First-principles data

Compound  Space group  Functional  Drude plasma frequency [eV]  Root mean square (RMS) electron velocity on the Fermi surface [×10⁵ m/s]  Resistivity–mean free path product (ρλ) [×10⁻¹⁶ Ω m²]  ω_p,min [eV]  Maximum Drude plasma frequency [eV]  ρλ along the most favorable axis [×10⁻¹⁶ Ω m²]
NiPd2Sc4  R-3m, #166  r²SCAN  3.66  3.68  14.4  3.42  3.77  13.6
SrAl2Ge2  I4/mmm  r²SCAN  2.52  6.77  53.0  2.48  2.55  52.0
TaIrTe4 (tantalum iridium telluride)  Pmn21, #31  r2SCAN+rVV10  0.93  2.48  157  0.38  1.43  71.2
BiIn2Zn  P4/mmm, #123  r2SCAN+rVV10  8.69  14.3  9.82  7.33  9.29  8.61